Relaxed structures from a DFT study of the reaction O-H* + GeCl4 → O-GeCl3* + HCl (first ligand exchange) on hydroxylated α-Al2O3(0001), with 15.3 bridging OH per nm²

They can include metastable forms, forms that only their symmetry keeps from distorting, and reference structures, such as a clean host or a free molecule. Many lattices were held, and may come from another functional. Learned potentials proposed many of the starting structures, and made any amorphous part.

A slab (49 Al, 4 Cl, 1 Ge, 21 H and 84 O atoms), relaxed in r2SCAN+rVV10 with the first 35 atoms held:
159
Lattice="12.5758 0 0 -6.2879 10.891 0 0 0 25" pbc="T T F"
Al 0.001 0 6
Al 8.085 1.556 6
Al 3.594 3.112 6
Al -0.897 4.668 6
Al 7.187 6.224 6
Al 2.696 7.78 6
Al -1.796 9.335 6
O 11.002 0.59 6.137
O 1.299 1.069 6.137
O 3.871 1.453 6.137
O 6.511 2.146 6.137
O 9.383 2.625 6.137
O -0.621 3.009 6.137
O 2.019 3.702 6.137
O 4.892 4.181 6.137
O 7.464 4.565 6.137
O -2.472 5.258 6.137
O 0.401 5.737 6.137
O 2.972 6.121 6.137
O 5.612 6.814 6.137
O -4.091 7.293 6.137
O -1.519 7.677 6.137
O 1.121 8.369 6.137
O 3.994 8.848 6.137
O 6.565 9.233 6.137
O -3.37 9.925 6.137
O -0.498 10.404 6.137
O 2.074 10.789 6.137
Al 5.391 1.038 7.002
Al 0.899 2.594 7.002
Al 8.984 4.149 7.002
Al 4.492 5.705 7.002
Al 0.001 7.261 7.002
Al -4.491 8.817 7.002
Al 3.594 10.373 7.002
Al 2.696 0.519 7.278
Al 10.78 2.075 7.278
Al 6.289 3.631 7.277
Al 1.798 5.187 7.278
Al -2.694 6.742 7.278
Al 5.39 8.298 7.278
Al 0.899 9.854 7.277
O 4.276 0.067 8.278
O 6.788 0.559 8.276
O 9.599 0.932 8.277
O -0.215 1.622 8.279
O 2.296 2.115 8.277
O 5.107 2.488 8.277
O 7.869 3.178 8.278
O 10.381 3.671 8.276
O 0.616 4.043 8.277
O 3.378 4.734 8.278
O 5.889 5.226 8.276
O 8.7 5.599 8.277
O -1.114 6.29 8.278
O 1.398 6.782 8.275
O 4.209 7.155 8.277
O 6.971 7.846 8.278
O -3.093 8.338 8.276
O -0.282 8.711 8.276
O 2.48 9.402 8.277
O 4.991 9.894 8.276
O -4.773 10.267 8.277
Al 8.086 1.555 9.148
Al 3.595 3.11 9.15
Al -0.897 4.667 9.149
Al 7.188 6.222 9.15
Al 2.696 7.778 9.148
Al -1.794 9.334 9.149
Al -6.286 10.889 9.148
Al 5.388 1.038 9.606
Al 0.896 2.594 9.607
Al 8.98 4.15 9.606
Al 4.489 5.706 9.606
Al -0.002 7.262 9.606
Al -4.492 8.817 9.606
Al 3.591 10.373 9.606
O 8.36 0.12 10.46
O 11.187 0.477 10.464
O 1.112 0.964 10.463
O 3.87 1.678 10.46
O 6.695 2.034 10.462
O 9.196 2.52 10.46
O -0.622 3.232 10.46
O 2.204 3.59 10.464
O 4.704 4.077 10.463
O 7.462 4.789 10.459
O -2.287 5.144 10.463
O 0.212 5.63 10.459
O 2.97 6.345 10.456
O 5.799 6.7 10.462
O 8.298 7.187 10.462
O -1.522 7.9 10.457
O 1.308 8.259 10.46
O 3.806 8.744 10.462
O 6.566 9.457 10.457
O -3.185 9.813 10.464
O -0.686 10.298 10.459
Al 2.698 0.518 11.381
Al 10.78 2.072 11.381
Al 6.29 3.629 11.382
Al 1.797 5.186 11.38
Al -2.692 6.74 11.381
Al 5.393 8.296 11.378
Al 0.898 9.851 11.383
Al 12.557 0.019 11.716
Al 8.062 1.575 11.714
Al 3.571 3.134 11.718
Al -0.92 4.687 11.716
Al 7.166 6.243 11.717
Al 2.675 7.799 11.714
Al -1.817 9.355 11.717
O 6.934 0.443 12.595
H 4.829 0.598 12.64
O 9.602 1.101 12.561
O -0.424 1.537 12.627
O 2.45 1.997 12.606
H 0.33 2.153 12.647
O 5.113 2.658 12.564
O 7.662 3.096 12.623
O -2.042 3.551 12.606
H 8.417 3.711 12.643
O 0.622 4.21 12.561
O 3.167 4.657 12.625
O 6.044 5.109 12.607
H 3.919 5.276 12.643
O 8.708 5.766 12.561
O -1.32 6.209 12.621
O 1.54 6.668 12.588
H -0.564 6.824 12.635
O 4.217 7.321 12.555
O 6.764 7.764 12.623
O -2.939 8.22 12.606
H 7.519 8.38 12.643
O -0.274 8.875 12.551
O 2.272 9.316 12.637
O 5.147 9.773 12.598
H 3.024 9.936 12.648
O -4.764 10.434 12.56
O -2.217 10.877 12.624
H 7.298 0.168 13.441
H 2.859 1.705 13.426
H -1.634 3.263 13.428
H 6.452 4.818 13.428
H 1.917 6.397 13.43
H -2.532 7.929 13.427
H 5.545 9.474 13.42
H 9.747 1.387 13.463
H 5.28 2.927 13.468
H 0.794 4.472 13.466
H 8.878 6.029 13.466
H 4.386 7.564 13.466
H -0.092 9.108 13.462
H -4.592 10.695 13.465
Cl 3.851 10.507 15.557
Cl 2.77 7.212 15.738
Cl 0.442 9.835 15.787
Ge 2.391 9.206 16.347
Cl 2.493 9.263 18.462

A slab (49 Al, 4 Cl, 1 Ge, 21 H and 84 O atoms), relaxed in r2SCAN+rVV10 with the first 35 atoms held:
159
Lattice="12.5758 0 0 -6.2879 10.891 0 0 0 25" pbc="T T F"
Al 0.001 0 6
Al 8.085 1.556 6
Al 3.594 3.112 6
Al -0.897 4.668 6
Al 7.187 6.224 6
Al 2.696 7.78 6
Al -1.796 9.335 6
O 11.002 0.59 6.137
O 1.299 1.069 6.137
O 3.871 1.453 6.137
O 6.511 2.146 6.137
O 9.383 2.625 6.137
O -0.621 3.009 6.137
O 2.019 3.702 6.137
O 4.892 4.181 6.137
O 7.464 4.565 6.137
O -2.472 5.258 6.137
O 0.401 5.737 6.137
O 2.972 6.121 6.137
O 5.612 6.814 6.137
O -4.091 7.293 6.137
O -1.519 7.677 6.137
O 1.121 8.369 6.137
O 3.994 8.848 6.137
O 6.565 9.233 6.137
O -3.37 9.925 6.137
O -0.498 10.404 6.137
O 2.074 10.789 6.137
Al 5.391 1.038 7.002
Al 0.899 2.594 7.002
Al 8.984 4.149 7.002
Al 4.492 5.705 7.002
Al 0.001 7.261 7.002
Al -4.491 8.817 7.002
Al 3.594 10.373 7.002
Al 2.696 0.519 7.279
Al 10.78 2.075 7.279
Al 6.289 3.631 7.278
Al 1.797 5.187 7.278
Al -2.694 6.742 7.278
Al 5.39 8.298 7.279
Al 0.899 9.854 7.278
O 4.276 0.066 8.279
O 6.787 0.559 8.277
O 9.598 0.932 8.277
O -0.216 1.622 8.278
O 2.296 2.115 8.276
O 5.107 2.488 8.277
O 7.869 3.178 8.278
O 10.38 3.671 8.276
O 0.616 4.044 8.276
O 3.378 4.734 8.278
O 5.889 5.227 8.277
O 8.7 5.6 8.277
O -1.114 6.29 8.278
O 1.398 6.783 8.276
O 4.209 7.155 8.277
O 6.97 7.845 8.279
O -3.094 8.338 8.277
O -0.283 8.711 8.277
O 2.479 9.402 8.278
O 4.991 9.894 8.276
O -4.774 10.266 8.277
Al 8.086 1.555 9.149
Al 3.594 3.11 9.148
Al -0.896 4.666 9.149
Al 7.187 6.222 9.15
Al 2.696 7.778 9.148
Al -1.796 9.334 9.15
Al -6.287 10.89 9.148
Al 5.388 1.038 9.606
Al 0.896 2.595 9.606
Al 8.981 4.15 9.606
Al 4.489 5.706 9.607
Al -0.003 7.262 9.606
Al -4.494 8.817 9.607
Al 3.59 10.373 9.606
O 8.359 0.122 10.459
O 11.186 0.477 10.463
O 1.11 0.962 10.458
O 3.868 1.677 10.457
O 6.696 2.033 10.463
O 9.196 2.52 10.462
O -0.624 3.233 10.456
O 2.206 3.592 10.46
O 4.704 4.075 10.462
O 7.462 4.789 10.458
O -2.287 5.145 10.463
O 0.212 5.631 10.459
O 2.97 6.343 10.46
O 5.796 6.701 10.465
O 8.297 7.188 10.464
O -1.521 7.901 10.46
O 1.305 8.258 10.461
O 3.805 8.743 10.46
O 6.562 9.455 10.459
O -3.186 9.812 10.464
O -0.686 10.299 10.463
Al 2.694 0.518 11.38
Al 10.781 2.072 11.381
Al 6.29 3.628 11.381
Al 1.796 5.184 11.383
Al -2.692 6.741 11.381
Al 5.389 8.296 11.383
Al 0.899 9.853 11.383
Al 12.553 0.019 11.715
Al 8.063 1.575 11.717
Al 3.572 3.131 11.713
Al -0.92 4.687 11.715
Al 7.166 6.243 11.717
Al 2.671 7.799 11.713
Al -1.819 9.357 11.718
O 6.939 0.442 12.605
H 4.815 0.607 12.645
O 9.605 1.099 12.562
O -0.422 1.541 12.62
O 2.438 2 12.589
H 0.333 2.157 12.636
O 5.113 2.653 12.558
O 7.662 3.097 12.622
O -2.041 3.552 12.606
H 8.417 3.712 12.643
O 0.623 4.208 12.553
O 3.17 4.649 12.635
O 6.043 5.106 12.599
H 3.923 5.268 12.648
O 8.709 5.765 12.56
O -1.32 6.209 12.623
O 1.545 6.666 12.595
H -0.563 6.822 12.638
O 4.21 7.327 12.562
O 6.761 7.761 12.629
O -2.941 8.22 12.606
H 7.515 8.377 12.648
O -0.278 8.88 12.564
O 2.27 9.319 12.623
O 5.143 9.777 12.605
H 3.024 9.936 12.644
O -4.769 10.432 12.56
O -2.224 10.878 12.625
H 7.34 0.154 13.43
H 2.815 1.733 13.431
H -1.632 3.262 13.426
H 6.438 4.811 13.424
H 1.911 6.392 13.44
H -2.535 7.93 13.428
H 5.55 9.489 13.428
H 9.772 1.363 13.467
H 5.277 2.9 13.469
H 0.8 4.451 13.462
H 8.889 6.021 13.464
H 4.351 7.614 13.465
H -0.108 9.137 13.47
H -4.598 10.695 13.465
Cl 4.767 5.831 15.555
Cl 3.634 2.558 15.785
Cl 1.351 5.215 15.785
Ge 3.288 4.565 16.367
Cl 3.385 4.66 18.481

A slab (49 Al, 4 Cl, 1 Ge, 21 H and 84 O atoms), relaxed in r2SCAN+rVV10 with the first 35 atoms held:
159
Lattice="12.5758 0 0 -6.2879 10.891 0 0 0 25" pbc="T T F"
Al 0.001 0 6
Al 8.085 1.556 6
Al 3.594 3.112 6
Al -0.897 4.668 6
Al 7.187 6.224 6
Al 2.696 7.78 6
Al -1.796 9.335 6
O 11.002 0.59 6.137
O 1.299 1.069 6.137
O 3.871 1.453 6.137
O 6.511 2.146 6.137
O 9.383 2.625 6.137
O -0.621 3.009 6.137
O 2.019 3.702 6.137
O 4.892 4.181 6.137
O 7.464 4.565 6.137
O -2.472 5.258 6.137
O 0.401 5.737 6.137
O 2.972 6.121 6.137
O 5.612 6.814 6.137
O -4.091 7.293 6.137
O -1.519 7.677 6.137
O 1.121 8.369 6.137
O 3.994 8.848 6.137
O 6.565 9.233 6.137
O -3.37 9.925 6.137
O -0.498 10.404 6.137
O 2.074 10.789 6.137
Al 5.391 1.038 7.002
Al 0.899 2.594 7.002
Al 8.984 4.149 7.002
Al 4.492 5.705 7.002
Al 0.001 7.261 7.002
Al -4.491 8.817 7.002
Al 3.594 10.373 7.002
Al 2.696 0.519 7.278
Al 10.78 2.075 7.279
Al 6.289 3.631 7.278
Al 1.798 5.187 7.278
Al -2.694 6.743 7.279
Al 5.39 8.298 7.278
Al 0.899 9.854 7.278
O 4.275 0.067 8.278
O 6.788 0.559 8.276
O 9.598 0.932 8.278
O -0.216 1.623 8.279
O 2.296 2.115 8.276
O 5.107 2.488 8.277
O 7.869 3.178 8.279
O 10.381 3.671 8.277
O 0.616 4.044 8.277
O 3.378 4.733 8.278
O 5.89 5.226 8.276
O 8.7 5.599 8.278
O -1.114 6.289 8.279
O 1.397 6.782 8.275
O 4.209 7.155 8.275
O 6.971 7.846 8.279
O -3.093 8.338 8.276
O -0.283 8.711 8.276
O 2.479 9.402 8.277
O 4.991 9.895 8.276
O -4.774 10.267 8.277
Al 3.595 3.11 9.149
Al -0.897 4.666 9.15
Al 7.188 6.222 9.15
Al 2.697 7.778 9.146
Al -1.795 9.334 9.148
Al -6.287 10.89 9.149
Al 8.086 1.555 9.15
Al 5.388 1.039 9.606
Al 0.896 2.594 9.607
Al 8.98 4.15 9.608
Al 4.49 5.705 9.605
Al -0.002 7.262 9.605
Al -4.494 8.817 9.606
Al 3.591 10.374 9.606
O 8.36 0.121 10.459
O 11.186 0.477 10.465
O 1.111 0.963 10.462
O 3.868 1.678 10.459
O 6.696 2.034 10.463
O 9.196 2.519 10.464
O -0.623 3.233 10.46
O 2.204 3.589 10.463
O 4.705 4.075 10.462
O 7.462 4.789 10.461
O -2.288 5.145 10.466
O 0.212 5.631 10.462
O 2.97 6.344 10.453
O 5.798 6.701 10.461
O 8.298 7.188 10.462
O -1.521 7.9 10.459
O 1.305 8.257 10.463
O 3.806 8.744 10.458
O 6.563 9.457 10.459
O -3.187 9.813 10.462
O -0.686 10.299 10.458
Al 2.696 0.518 11.381
Al 10.781 2.073 11.384
Al 6.29 3.628 11.384
Al 1.799 5.185 11.379
Al -2.694 6.741 11.383
Al 5.391 8.296 11.38
Al 0.898 9.852 11.382
Al 12.553 0.019 11.718
Al 8.063 1.575 11.718
Al 3.571 3.132 11.716
Al -0.919 4.687 11.717
Al 7.164 6.243 11.717
Al 2.674 7.798 11.71
Al -1.82 9.356 11.712
O 6.937 0.441 12.599
H 4.824 0.601 12.64
O 9.604 1.099 12.564
O -0.423 1.541 12.623
O 2.448 1.998 12.604
H 0.333 2.155 12.643
O 5.113 2.655 12.562
O 7.66 3.096 12.624
O -2.041 3.554 12.607
H 8.414 3.712 12.647
O 0.623 4.212 12.562
O 3.171 4.653 12.621
O 6.038 5.111 12.603
H 3.926 5.269 12.641
O 8.705 5.769 12.565
O -1.318 6.211 12.625
O 1.556 6.662 12.599
H -0.565 6.828 12.635
O 4.217 7.323 12.551
O 6.763 7.765 12.622
O -2.94 8.221 12.605
H 7.517 8.382 12.641
O -0.28 8.884 12.562
O 2.269 9.313 12.626
O 5.142 9.776 12.606
O -4.768 10.434 12.561
O -2.219 10.877 12.621
H 3.022 9.93 12.654
H 7.324 0.152 13.43
H 2.849 1.709 13.428
H -1.639 3.264 13.431
H 6.422 4.834 13.439
H 1.966 6.367 13.418
H -2.533 7.94 13.43
H 5.538 9.484 13.431
H 9.77 1.352 13.472
H 5.281 2.915 13.468
H 0.796 4.473 13.468
H 8.862 6.044 13.469
H 4.361 7.603 13.456
H -0.139 9.182 13.462
H -4.599 10.693 13.468
Cl -0.073 7.156 15.495
Cl 3.349 7.533 15.858
Cl 1.258 10.331 15.913
Ge 1.449 8.282 16.429
Cl 1.279 8.111 18.533

A slab (49 Al, 4 Cl, 1 Ge, 21 H and 84 O atoms), relaxed in r2SCAN+rVV10 with the first 35 atoms held:
159
Lattice="12.5758 0 0 -6.2879 10.891 0 0 0 25" pbc="T T F"
Al 0.001 0 6
Al 8.085 1.556 6
Al 3.594 3.112 6
Al -0.897 4.668 6
Al 7.187 6.224 6
Al 2.696 7.78 6
Al -1.796 9.335 6
O 11.002 0.59 6.137
O 1.299 1.069 6.137
O 3.871 1.453 6.137
O 6.511 2.146 6.137
O 9.383 2.625 6.137
O -0.621 3.009 6.137
O 2.019 3.702 6.137
O 4.892 4.181 6.137
O 7.464 4.565 6.137
O -2.472 5.258 6.137
O 0.401 5.737 6.137
O 2.972 6.121 6.137
O 5.612 6.814 6.137
O -4.091 7.293 6.137
O -1.519 7.677 6.137
O 1.121 8.369 6.137
O 3.994 8.848 6.137
O 6.565 9.233 6.137
O -3.37 9.925 6.137
O -0.498 10.404 6.137
O 2.074 10.788 6.137
Al 5.39 1.038 7.002
Al 0.899 2.594 7.002
Al 8.984 4.149 7.002
Al 4.492 5.705 7.002
Al 0.001 7.261 7.002
Al -4.49 8.817 7.002
Al 3.594 10.373 7.002
Al 2.696 0.519 7.279
Al 10.78 2.075 7.279
Al 6.289 3.631 7.278
Al 1.797 5.187 7.279
Al -2.694 6.742 7.279
Al 5.39 8.299 7.279
Al 0.898 9.854 7.278
O 4.276 0.066 8.279
O 6.787 0.559 8.276
O 9.598 0.932 8.278
O -0.216 1.622 8.279
O 2.296 2.115 8.276
O 5.107 2.488 8.277
O 7.87 3.178 8.278
O 10.381 3.671 8.276
O 0.616 4.044 8.277
O 3.378 4.734 8.278
O 5.889 5.227 8.276
O 8.7 5.6 8.277
O -1.114 6.29 8.279
O 1.398 6.783 8.276
O 4.209 7.155 8.277
O 6.971 7.846 8.28
O -3.094 8.338 8.277
O -0.283 8.711 8.277
O 2.479 9.402 8.278
O 4.991 9.894 8.277
O -4.774 10.267 8.278
Al 0.001 -0.001 9.149
Al 8.086 1.555 9.149
Al 3.595 3.11 9.148
Al -0.896 4.666 9.15
Al 7.188 6.222 9.149
Al 2.696 7.779 9.148
Al -1.795 9.334 9.15
Al 5.388 1.038 9.606
Al 0.896 2.595 9.607
Al 8.982 4.15 9.606
Al 4.489 5.706 9.606
Al -0.003 7.262 9.606
Al -4.494 8.817 9.607
Al 3.59 10.374 9.607
O 8.36 0.122 10.46
O 11.186 0.477 10.464
O 1.111 0.963 10.461
O 3.868 1.677 10.457
O 6.696 2.033 10.461
O 9.197 2.52 10.462
O -0.624 3.233 10.458
O 2.206 3.592 10.462
O 4.704 4.076 10.461
O 7.463 4.789 10.457
O -2.287 5.145 10.465
O 0.212 5.631 10.46
O 2.97 6.343 10.46
O 5.797 6.701 10.464
O 8.297 7.188 10.464
O -1.52 7.902 10.461
O 1.305 8.258 10.462
O 3.805 8.743 10.461
O 6.563 9.456 10.461
O -3.186 9.813 10.465
O -0.686 10.299 10.463
Al 2.695 0.518 11.382
Al 10.781 2.073 11.382
Al 6.29 3.628 11.379
Al 1.796 5.184 11.384
Al -2.692 6.741 11.383
Al 5.39 8.296 11.382
Al 0.899 9.853 11.383
Al 12.554 0.019 11.717
Al 8.064 1.576 11.717
Al 3.573 3.132 11.715
Al -0.92 4.687 11.718
Al 7.165 6.242 11.716
Al 2.671 7.799 11.714
Al -1.82 9.357 11.718
O 6.94 0.442 12.605
H 4.819 0.606 12.641
O 9.605 1.099 12.563
O -0.423 1.541 12.622
O 2.441 2.001 12.593
H 0.332 2.156 12.637
O 5.115 2.653 12.553
O 7.661 3.097 12.623
O -2.042 3.553 12.607
H 8.416 3.712 12.644
O 0.624 4.208 12.554
O 3.172 4.65 12.636
O 6.042 5.105 12.597
H 3.924 5.27 12.646
O 8.707 5.766 12.562
O -1.32 6.209 12.625
O 1.544 6.666 12.595
H -0.563 6.822 12.641
O 4.211 7.325 12.56
O 6.761 7.761 12.628
O -2.941 8.22 12.607
H 7.516 8.376 12.648
O -0.278 8.881 12.564
O 2.271 9.319 12.623
O 5.144 9.775 12.606
H 3.025 9.935 12.643
O -4.768 10.435 12.564
O -2.222 10.879 12.625
H 7.342 0.156 13.43
H 2.824 1.729 13.431
H -1.635 3.263 13.429
H 6.436 4.808 13.422
H 1.908 6.391 13.44
H -2.536 7.93 13.429
H 5.55 9.487 13.428
H 9.771 1.365 13.468
H 5.283 2.893 13.465
H 0.805 4.446 13.464
H 8.875 6.026 13.468
H 4.355 7.607 13.464
H -0.112 9.15 13.468
H -4.601 10.704 13.468
Cl 4.826 5.856 15.575
Cl 3.764 2.559 15.758
Cl 1.421 5.164 15.804
Ge 3.373 4.549 16.374
Cl 3.474 4.611 18.489

A slab (49 Al, 4 Cl, 1 Ge, 21 H and 84 O atoms), relaxed in r2SCAN+rVV10 with the first 35 atoms held:
159
Lattice="12.5758 0 0 -6.2879 10.891 0 0 0 25" pbc="T T F"
Al 0.001 0 6
Al 8.085 1.556 6
Al 3.594 3.112 6
Al -0.897 4.668 6
Al 7.187 6.224 6
Al 2.696 7.78 6
Al -1.796 9.335 6
O 11.002 0.59 6.137
O 1.299 1.069 6.137
O 3.871 1.453 6.137
O 6.511 2.146 6.137
O 9.383 2.625 6.137
O -0.621 3.009 6.137
O 2.019 3.702 6.137
O 4.892 4.181 6.137
O 7.464 4.565 6.137
O -2.472 5.258 6.137
O 0.401 5.737 6.137
O 2.972 6.121 6.137
O 5.612 6.814 6.137
O -4.091 7.293 6.137
O -1.519 7.677 6.137
O 1.121 8.369 6.137
O 3.994 8.848 6.137
O 6.565 9.233 6.137
O -3.37 9.925 6.137
O -0.498 10.404 6.137
O 2.074 10.789 6.137
Al 5.391 1.038 7.002
Al 0.899 2.594 7.002
Al 8.984 4.149 7.002
Al 4.492 5.705 7.002
Al 0.001 7.261 7.002
Al -4.491 8.817 7.002
Al 3.594 10.373 7.002
Al 2.696 0.519 7.279
Al 10.78 2.075 7.279
Al 6.289 3.631 7.278
Al 1.798 5.187 7.278
Al -2.694 6.742 7.279
Al 5.39 8.298 7.279
Al 0.899 9.854 7.278
O 4.276 0.066 8.279
O 6.788 0.559 8.276
O 9.599 0.932 8.277
O -0.216 1.622 8.278
O 2.296 2.115 8.276
O 5.107 2.488 8.276
O 7.869 3.178 8.278
O 10.381 3.671 8.276
O 0.616 4.044 8.277
O 3.378 4.734 8.277
O 5.889 5.227 8.276
O 8.701 5.6 8.277
O -1.114 6.29 8.279
O 1.398 6.782 8.276
O 4.209 7.155 8.277
O 6.971 7.846 8.279
O -3.094 8.338 8.277
O -0.283 8.711 8.277
O 2.479 9.402 8.278
O 4.991 9.894 8.276
O -4.774 10.267 8.277
Al 0.001 -0.001 9.148
Al 8.086 1.555 9.149
Al 3.595 3.11 9.148
Al -0.896 4.666 9.149
Al 7.188 6.222 9.149
Al 2.696 7.778 9.148
Al -1.795 9.334 9.15
Al 5.388 1.038 9.606
Al 0.897 2.595 9.607
Al 8.982 4.15 9.606
Al 4.489 5.706 9.606
Al -0.003 7.261 9.606
Al -4.494 8.817 9.607
Al 3.59 10.373 9.606
O 8.36 0.121 10.459
O 11.186 0.477 10.463
O 1.111 0.963 10.46
O 3.868 1.677 10.456
O 6.697 2.033 10.461
O 9.197 2.52 10.462
O -0.624 3.233 10.457
O 2.207 3.592 10.461
O 4.704 4.076 10.46
O 7.463 4.789 10.456
O -2.287 5.145 10.464
O 0.212 5.631 10.46
O 2.97 6.343 10.46
O 5.797 6.701 10.464
O 8.298 7.187 10.463
O -1.521 7.901 10.46
O 1.305 8.258 10.461
O 3.806 8.743 10.46
O 6.563 9.456 10.46
O -3.186 9.813 10.464
O -0.686 10.299 10.463
Al 2.695 0.518 11.381
Al 10.781 2.073 11.381
Al 6.291 3.628 11.378
Al 1.797 5.184 11.383
Al -2.692 6.741 11.383
Al 5.39 8.296 11.382
Al 0.899 9.852 11.382
Al 12.554 0.019 11.716
Al 8.064 1.576 11.716
Al 3.573 3.131 11.714
Al -0.919 4.687 11.717
Al 7.165 6.242 11.716
Al 2.671 7.799 11.714
Al -1.819 9.357 11.718
O 6.94 0.442 12.605
H 4.819 0.606 12.641
O 9.605 1.099 12.562
O -0.423 1.541 12.622
O 2.441 2.001 12.592
H 0.332 2.156 12.637
O 5.117 2.652 12.551
O 7.662 3.097 12.622
O -2.041 3.552 12.606
H 8.417 3.712 12.643
O 0.625 4.207 12.552
O 3.173 4.649 12.635
O 6.043 5.105 12.596
H 3.925 5.269 12.646
O 8.707 5.766 12.562
O -1.32 6.209 12.625
O 1.544 6.666 12.595
H -0.563 6.822 12.641
O 4.211 7.326 12.561
O 6.761 7.761 12.628
O -2.941 8.221 12.606
H 7.516 8.376 12.648
O -0.278 8.881 12.564
O 2.271 9.319 12.623
O 5.144 9.775 12.606
H 3.024 9.936 12.643
O -4.768 10.435 12.562
O -2.222 10.879 12.625
H 7.343 0.155 13.43
H 2.823 1.729 13.431
H -1.635 3.261 13.428
H 6.439 4.806 13.42
H 1.91 6.391 13.44
H -2.537 7.931 13.429
H 5.551 9.486 13.428
H 9.772 1.364 13.467
H 5.288 2.887 13.463
H 0.809 4.441 13.462
H 8.875 6.024 13.468
H 4.354 7.612 13.464
H -0.111 9.148 13.468
H -4.6 10.701 13.467
Cl 4.842 5.852 15.558
Cl 3.788 2.547 15.74
Cl 1.438 5.147 15.794
Ge 3.394 4.539 16.351
Cl 3.498 4.598 18.467

A slab (49 Al, 3 Cl, 1 Ge, 20 H and 84 O atoms), relaxed in r2SCAN+rVV10 with the first 35 atoms held:
157
Lattice="12.5758 0 0 -6.2879 10.891 0 0 0 25" pbc="T T F"
Al 0.001 0 6
Al 8.085 1.556 6
Al 3.594 3.112 6
Al -0.897 4.668 6
Al 7.187 6.224 6
Al 2.696 7.78 6
Al -1.796 9.335 6
O 11.002 0.59 6.137
O 1.299 1.069 6.137
O 3.871 1.453 6.137
O 6.511 2.146 6.137
O 9.383 2.625 6.137
O -0.621 3.009 6.137
O 2.019 3.702 6.137
O 4.892 4.181 6.137
O 7.464 4.565 6.137
O -2.472 5.258 6.137
O 0.401 5.737 6.137
O 2.972 6.121 6.137
O 5.612 6.814 6.137
O -4.091 7.293 6.137
O -1.519 7.677 6.137
O 1.121 8.369 6.137
O 3.994 8.848 6.137
O 6.565 9.233 6.137
O -3.37 9.925 6.137
O -0.498 10.404 6.137
O 2.074 10.789 6.137
Al 5.391 1.038 7.002
Al 0.899 2.594 7.002
Al 8.984 4.149 7.002
Al 4.492 5.705 7.002
Al 0.001 7.261 7.002
Al -4.491 8.817 7.002
Al 3.594 10.373 7.002
Al 2.696 0.519 7.277
Al 10.779 2.075 7.278
Al 6.289 3.631 7.278
Al 1.797 5.187 7.279
Al -2.694 6.742 7.279
Al 5.391 8.299 7.279
Al 0.899 9.856 7.278
O 4.277 0.067 8.275
O 6.79 0.561 8.275
O 9.598 0.932 8.277
O -0.215 1.623 8.276
O 2.297 2.114 8.272
O 5.108 2.488 8.276
O 7.87 3.179 8.278
O 10.38 3.671 8.273
O 0.617 4.047 8.278
O 3.376 4.738 8.284
O 5.888 5.226 8.273
O 8.701 5.6 8.276
O -1.109 6.288 8.281
O 1.399 6.784 8.281
O 4.203 7.152 8.286
O 6.971 7.846 8.276
O -3.092 8.339 8.273
O -0.278 8.71 8.278
O 2.476 9.403 8.279
O 4.99 9.894 8.275
O -4.774 10.267 8.274
Al 3.596 3.107 9.146
Al -0.898 4.663 9.149
Al 7.186 6.221 9.147
Al -1.794 9.335 9.145
Al -6.286 10.89 9.148
Al 8.087 1.557 9.152
Al 2.691 7.785 9.152
Al 5.392 1.038 9.606
Al 0.895 2.59 9.603
Al 8.982 4.151 9.607
Al 4.487 5.706 9.611
Al -0.001 7.263 9.61
Al -4.492 8.818 9.603
Al 3.592 10.378 9.607
O -0.626 3.237 10.447
O 2.215 3.578 10.448
O 5.804 6.7 10.449
O 8.362 0.122 10.462
O 11.189 0.48 10.46
O 1.112 0.964 10.46
O 3.873 1.676 10.458
O 6.699 2.034 10.464
O 9.199 2.521 10.463
O 4.71 4.074 10.459
O 7.465 4.789 10.459
O -2.281 5.148 10.46
O 0.23 5.645 10.483
O 2.946 6.343 10.493
O 8.298 7.188 10.456
O -1.525 7.901 10.451
O 1.309 8.251 10.484
O 3.805 8.742 10.452
O 6.565 9.459 10.452
O -3.186 9.816 10.456
O -0.683 10.3 10.453
Al 2.695 0.519 11.382
Al 10.786 2.079 11.384
Al 6.296 3.63 11.386
Al 1.811 5.145 11.373
Al -2.701 6.744 11.379
Al 5.403 8.3 11.371
Al 0.899 9.859 11.387
Al 12.553 0.018 11.718
Al 8.068 1.577 11.722
Al 3.586 3.124 11.712
Al -0.917 4.698 11.719
Al 7.165 6.244 11.715
Al 2.699 7.811 11.722
Al -1.823 9.36 11.705
O 0.639 4.236 12.511
O 4.251 7.316 12.503
O -0.279 8.885 12.534
O 6.94 0.444 12.601
H 4.822 0.603 12.642
O 9.612 1.108 12.564
O -0.417 1.545 12.616
O 2.444 2.009 12.6
H 0.353 2.14 12.617
O 5.119 2.656 12.565
O 7.664 3.1 12.622
O -2.031 3.564 12.606
H 8.416 3.718 12.647
O 3.174 4.655 12.6
O 6.038 5.113 12.599
H 3.925 5.275 12.616
O 8.707 5.768 12.558
O -1.325 6.224 12.614
H -0.621 6.894 12.599
O 6.769 7.768 12.612
O -2.943 8.227 12.597
H 7.526 8.38 12.641
O 2.278 9.32 12.632
O 5.134 9.779 12.587
O -4.766 10.439 12.555
O -2.222 10.879 12.615
H 3.031 9.938 12.67
O 1.599 6.733 12.795
H 7.299 0.163 13.448
H 2.822 1.728 13.438
H -1.649 3.287 13.444
H 0.874 4.215 13.442
H 6.415 4.842 13.441
H 4.452 7.455 13.43
H -2.562 7.957 13.437
H 5.47 9.49 13.44
H 9.775 1.358 13.474
H 5.283 2.91 13.474
H 8.883 6.02 13.466
H -0.161 9.114 13.458
H -4.593 10.664 13.469
Ge 1.658 6.745 14.51
Cl 0.134 7.956 15.437
Cl 1.335 4.841 15.47
Cl 3.455 7.445 15.47
